Calculated properties

* chlorinated m-HfO2(-111) with 9.2 Cl/nm², reaction Hf* + 4 Cl* + SMe2(g) → Hf vacancy + HfCl4(SMe2)(g) at a top Hf atom (originally bonded to 4 O and 3 Cl), surface unit cell of 1.31 nm²: rev-vdW-DF2//r²SCAN+rVV10 (remark: not checked against measurements; includes the strain of a crowded layer; may include a rearrangement of the surface) overall reaction energy per atom removed 0.05 eV
* a shorted capacitor of wurtzite ZnO (0001) between Ag(111) electrodes, 8 cation planes thick, fcc Ag strained to fit the film, abrupt single-domain model: r²SCAN+rVV10 (remark: not checked against measurements; sensitive to the k-mesh; a band edge is near the Fermi level in r2SCAN+rVV10, so carriers may spill into the film) electric displacement field in the film's middle 83.4 μC/cm²
* wz-AlN with Si and compensating vacancies on 6.25% and 2.08% of the cation lattice sites, respectively, ε = +3% (biaxial), (0001) film, Al44Si3N48 SQS supercell, collective wurtzite-to-wurtzite inversion via the layered-hexagonal geometry: HSE06 on r²SCAN+rVV10 geometries calculated band gap (at the transition state) 4.57 eV
* fluorine substituting for oxygen in amorphous indium gallium zinc oxide (In:Ga:Zn = 5:1:6), O site with d(O–Ga) = 1.84 Å and d(O–In) = 2.06, 2.16 Å in the defect-free cell, ε_F at CBM, μ = ½E(F2) and ½E(O2): DD-PBE0 (remark: a learned potential made the glass; not checked against measurements; one site in one model; includes a lasting rearrangement of the glass) formation energy (charge +1) -0.80 eV
* H-terminated Si(111) (apart from the reaction site), band of the wag of SiH2 bonded to Cl and Si (one mode per cell) at the reacting site after the step SiH2Cl2(g) → SiH2Cl* + Cl* (at two neighbouring top atoms (bare Si and bare Si)), 1.2 nm² supercell: rev-vdW-DF2 (remark: the product may have lower forms) harmonic wavenumber 776 cm-1
* α-cristobalite SiO2(101) with 4.9 single silanols per nm², band of the Mo-O stretch of O bonded to Mo and Si (mixed with the Si-O stretch of O bonded to Mo and Si; bend of OH bonded to Si; one mode per cell) at the reacting site after the step O-H* + MoCl5 → O-MoCl4* + HCl, 1.6 nm² cell: r²SCAN+rVV10 (remark: not checked against measurements; the product may have lower forms) infrared intensity (per cell, field normal to the surface) 350 km/mol
* amorphous indium gallium oxide with an atomic In:Ga ratio of 3:1, O atom (bonded to 3 Ga; 3.08 Å from the defect) at an O vacancy holding one H (charge +1; as H on metal; the missing O was bonded to 3 In and 1 Ga; nearest metals In at 2.1 Å, In at 2.1 Å, Ga at 2.4 Å, In at 2.6 Å and In at 3.6 Å): HSE06 on r²SCAN geometries (remark: such values missed their lab check; a learned potential made the glass) quadrupole coupling C_Q of ¹⁷O 5.41 MHz
* adsorbate-free Co(0001), band of the antisymmetric C-H stretch of CH3 bonded to C (2 modes per cell) at the reacting site after the step EtSH → SEt* + H* (EtSH dissociates at a bond to H), 0.8 nm² supercell: r²SCAN+rVV10 (remark: not checked against measurements; the product may have lower forms) infrared intensity (per cell, field normal to the surface) 13 km/mol
* bulk SnO2 (P42/mnm) in which I substitutes for 3.12 mol% of the O (dopant density 1.7×10²¹ cm⁻³), periodic charge-neutral dopants, lattice of the undoped crystal from r2SCAN, site point group m, no spin-orbit coupling: DFT-r2SCAN (remark: not checked against measurements; the host is distorted throughout the cell; another form is close in energy, and other methods may prefer it) calculated mean energy of the I p level in the gap (above the valence band edge) 0.44 eV, calculated bottom of the I p level in the gap (above the valence band edge) 0.28 eV, calculated top of the I p level in the gap (above the valence band edge) 0.54 eV, filling of the I p level in the gap 100 %, share on I of the I p level in the gap 32 %
* HfZrO4 in Cmmm, Mn on Zr's site: DFT-HSE06 (remark: a charge may not be stable; the carriers may be the host's own; this method missed its lab check) highest stable charge 3 e
* ordered GeSe0.75S0.25 in P-1, bismuth replacing sulfur, ordered phase of the alloy: DD-RSH-CAM (remark: may be too deep; spin-orbit coupling matters here, and is left out; a less sure level; this method missed its lab check) transition level above valence band (+1/0) 0.23 eV, transition level below conduction band (+1/0) 1.18 eV
* opening of the adsorbed cyclo[CCHCHCHCH] ring into CHCHCHCHC* on Si-terminated Mo5Si3(110): harmonic transition-state theory on r²SCAN+rVV10//rev-vdW-DF2 (remark: the same calculation in rev-vdW-DF2 missed its lab check on barriers) log10 of the forward rate constant in s⁻¹ (200 °C) 1.3, log10 of the forward rate constant in s⁻¹ (300 °C) 3.3, log10 of the forward rate constant in s⁻¹ (400 °C) 4.7, log10 of the backward rate constant in s⁻¹ (300 °C) 3.8
* amorphous indium zinc oxide with an atomic In:Zn ratio of 1:3, O atom (bonded to 1 In and 3 Zn; 2.95 Å from the defect) at interstitial H (charge -1; as H on metal; nearest metals Zn at 1.6 Å, Zn at 1.7 Å, Zn at 2.7 Å, In at 2.9 Å and Zn at 3.2 Å): LAK on r²SCAN geometries (remark: such values missed their lab check; a learned potential made the glass; usually not the lowest form at this charge; includes a lasting rearrangement of the glass; the sign means little, as η is near 1) quadrupole coupling C_Q of ¹⁷O 1.63 MHz
* orthorhombic antipolar polymorph of Hf0.5Zr0.5O2 with Pbca symmetry, coherent with the (101) plane of the polar phase at +1% biaxial strain, in its own most stable orientation, one SQS supercell (Hf16Zr16O64): r²SCAN+rVV10 mean Bader charge of Hf 2.73 e, mean Bader charge of Zr 2.69 e, mean Bader charge of O -1.36 e
* 4H-carborundum, complex of the hydrogen interstitial and scandium replacing silicon, cubic-like Si lattice site (k), N↑ − N↓ = 1 at charge -1 and 0 at charge -2 (moments in μB), local-minimum but not lowest-energy structure at charge -1: HISS (remark: one charge is never the lowest (negative U)) mass-weighted displacement ΔQ between the charge states (-1/-2) 1.60 amu^½ Å, largest displacement of an atom between the charge states (-1/-2) 0.40 Å
* monoclinic zirconium(IV) oxide, gold replacing zirconium, N↑ − N↓ equivalent to 1 μB at q = 0 and 0 μB at q = -1: HISS + one-dimensional multiphonon theory with HSE06 coupling (remark: one charge is never the lowest (negative U); the host also self-traps holes; from an extrapolated curve; other routes probably dominate; such values missed their lab check badly, and real capture can be far faster) direct multiphonon capture cross-section at 300 K (hole capture at charge -1) 6e-15 cm²
* indium gallium zinc oxide (InGaZnO4) in P2/m, complex of nitrogen replacing oxygen and magnesium replacing zinc, ordered cations, at the O site with nearest neighbours 2 Ga + 2 Zn (d_avg = 2.03 Å), spin moment 1 μB in the 0 charge state and 0 μB in the -1 charge state: DD-r²SCAN + one-dimensional multiphonon theory with HSE06 coupling (remark: the pair isn't bound at some charges; from an extrapolated curve; other routes probably dominate; depends on where the coupling is taken; such values missed their lab check badly, and real capture can be far faster) direct multiphonon capture cross-section at 300 K (hole capture at charge -1) 5.3e-19 cm²
* the reaction MoO2Cl2* → MoOCl2* + O* on Mo(321) precovered with 16.2 B per nm², 1.11 nm² cell: optB88-vdW//rev-vdW-DF2 (remark: the same calculation in rev-vdW-DF2 missed its lab check on clean surfaces' barriers; it may split as it lands; the search may have missed a lower arrangement of the layer) activation barrier from the adsorbed reactant 1.14 eV
* HCOOH(ads) → COOH(ads) + H(ads) on acetylacetonate-covered Ru(10-15) (1.8 ligands/nm²), 1.69 nm² cell, acac: acetylacetonate: optB88-vdW//rev-vdW-DF2 (remark: not checked against measurements) reaction energy (each species adsorbed separately) -0.63 eV
* intermediate in the gas-phase protonolysis reaction RhF6 + CH3SH → Rh(CH3S)F5 + HF, multiplicity 4, sole reacting bonds old Rh-F and new H-F: ωB97X-D3(BJ) entropy at 298 K and 1 bar relative to the separated reactants -118.5 J/(mol K), F-H distance (additional bond between the two reactants) 1.43 Å, F-H Mayer bond order (additional bond between the two reactants) 0.22, F-S distance (shorter additional bond between the two reactants) 2.29 Å, F-S Mayer bond order (shorter additional bond between the two reactants) 0.25, F-S distance (longer additional bond between the two reactants) 2.42 Å
* amorphous gallium zinc oxide with an atomic Ga:Zn ratio of 2:1, O atom (neighbours Ga at 1.84 Å (which has 4 O), Ga at 1.90 Å (4 O), Ga at 1.93 Å (4 O); 2.56 Å from the defect) at an O vacancy holding one H (charge +1; as H on metal; the missing O was bonded to 2 Ga and 1 Zn; nearest metals Ga at 1.9 Å, Zn at 2.0 Å, Ga at 2.5 Å, Ga at 2.5 Å and Zn at 3.5 Å): LAK ΔSCF on r²SCAN geometries (remark: not checked against measurements; a learned potential made the glass; includes a lasting rearrangement of the glass; without the cell's charged background, about 0.2 eV higher per unit of positive charge) core-level O 1s binding-energy shift (relative to its element's mean in the defect-free film) 1.01 eV
* 3R-MoS2 in R3m, interstitial Ta: DFT-HSE06 (remark: a lower state may be missing; spin-orbit coupling matters here, and is left out; a less sure level; may be too deep; less sure for a partly filled d or f shell; this method missed its lab check) transition level below conduction band (+1/0) 0.13 eV
* interstitial O near the interface of HfO2/SiO2 on Si(001), 1.9 Å into the amorphous HfO2 from interface 2, the first interface of SiO2 with HfO2, bonded to 2 Hf + 1 O at charge 0, bonded to 3 Hf at charge -2: HISS (remark: one site in one model; shallow levels aren't counted) stable charge across the gap of Si -2 e
* θ-aluminum(III) oxide, complex of the hydrogen interstitial and the hydrogen interstitial, charge -1, spin 1/2, about C1 symmetry, nucleus: O with 3 Al at 1.76 to 1.83 Å, 2.53 Å from the atom with the most spin: DFT-HSE06 (remark: this charge is never the stable one) isotropic ¹⁷O hyperfine coupling a -30.9 MHz, axial ¹⁷O hyperfine coupling b (A∥ = a + 2b) -6.39 MHz, quadrupole coupling eQVzz/h of ¹⁷O 3.63 MHz, field-gradient asymmetry η 0.32, net spin on the atom (in its Voronoi cell) 0.038 electrons, net s spin on the atom (in its PAW sphere) 0.004 electrons
* isolated Hf adatom at the A step of stepped Pt(111) (square microfacet): r²SCAN+rVV10 (remark: this method missed its lab check on metal adatoms; the adatom is metastable, as it's lower once it enters or rearranges the surface; the slab's magnetism may be an artefact) adsorption energy at the step's foot, from the free atom (negative if bound) -9.920 eV
* HF2⁻-induced rupture of the Si–O linkage of Si(OH)3-OH in aqueous medium, extra explicit waters: 4, etchant: 1 M, mechanism: associative: DLPNO-CCSD(T)/CBS//B3LYP-D4 plus ωB97M-V/SMD solvation (remark: this method missed its lab check) Gibbs energy of the reactant complex relative to the separated reactants (25 °C) 8.5 kJ/mol, Gibbs energy of the first transition state relative to the separated reactants (Si-F forms and H transfer, 25 °C) 56.1 kJ/mol, Gibbs energy of the first intermediate relative to the separated reactants (adduct, 25 °C) 31.7 kJ/mol, Gibbs energy of the second intermediate relative to the separated reactants (adduct, 25 °C) 19.8 kJ/mol, Gibbs energy of the third transition state relative to the separated reactants (Si-O breaks, 25 °C) 23.1 kJ/mol, Gibbs energy of the product complex relative to the separated reactants (25 °C) -4.2 kJ/mol
* β-Si3N4(0001) with 6.0 NH2 and 6.0 NH per nm², N atom (in C12H29N3Ta; bonded to 2 C and Ta; one of 2 alike) of the adsorbed product of the step N-H* + Ta(NtBu)(NEt2)3 → N-Ta(NtBu)(NEt2)2* + HNEt2, coverage 0.67 per nm²: PBEsol ΔSCF on r²SCAN+rVV10 geometries (remark: its lab check passed, but had no case like this; the product may have lower forms) core-level N 1s binding energy (from the vacuum level of the adsorbate-free surface, calibrated to one measured line) 402.17 eV, core-level N 1s binding-energy shift (relative to the substrate's own line) 1.62 eV
* ordered Mg0.5Zn0.5Se in P-4m2, manganese replacing magnesium, ordered phase of the alloy, optimal growth conditions for incorporation, chemical potentials of -1.79 eV (Mn) and -2.75 eV (Mg) relative to their elemental references: r²SCAN+rVV10 with HSE06 band edges (remark: the defect may not keep this charge in a larger cell; an unsure finite-size correction; not checked against measurements) formation energy with Fermi level at valence band top (charge +3) 0.53 eV
* hexagonal La2O3 in P-3m1, Zr on La's site next to interstitial H, charge +1, spin 1/2, about C1 symmetry, nucleus: Zr with 5 O at 2.05 to 2.22 Å and 1 H at 2.42 Å, part of the defect, 2.42 Å from the atom with the most spin: DD-PBE0 on HSE06 geometries (remark: hardly checked against measurements for such a metal; this charge is never the stable one; the orbital term is left out, and may be large; the isotropic part lacks core polarization) axial ⁹¹Zr hyperfine coupling b (A∥ = a + 2b) -19.5 MHz
* bilayer ZnBr2 in the CdI2 structure, parallel, AbC AbC stacked, stacking listed bottom to top, anions in uppercase: optB86b-vdW (remark: not checked against measurements) valence band maximum relative to the vacuum above -7.069 eV, conduction band minimum relative to the vacuum above -3.774 eV
* amorphous indium zinc oxide with an atomic In:Zn ratio of 1:1, H atom (of a hydroxyl; nearest O at 0.984 and 1.83 Å; its O has Zn at 2.03 Å (which has 5 O), In at 2.27 Å (6 O), In at 2.36 Å (5 O)) at interstitial H (charge +1; as a hydroxyl; nearest metals Zn at 2.5 Å, Zn at 2.6 Å, Zn at 2.6 Å, In at 2.6 Å and In at 2.8 Å): DFT-r2SCAN (remark: such values missed their lab check, which had only other elements; a learned potential made the glass) quadrupole coupling C_Q of ²H 0.235 MHz, field-gradient asymmetry η 0.03
* gaseous Zr(vinyl)(NMe2)3, name: tris(dimethylamido)(vinyl)zirconium: G0W0@ωB97X-D3(BJ)//ωB97X-D3(BJ) (remark: not checked against measurements) binding energy of occupied level 13 (counted from the highest, with levels of like energy grouped) 17.7 eV, binding energy of occupied level 14 (counted from the highest, with levels of like energy grouped) 19.7 eV, binding energy of occupied level 15 (counted from the highest, with levels of like energy grouped) 22.8 eV, binding energy of occupied level 16 (counted from the highest, with levels of like energy grouped) 26.9 eV, binding energy of occupied level 17 (counted from the highest, with levels of like energy grouped) 35.6 eV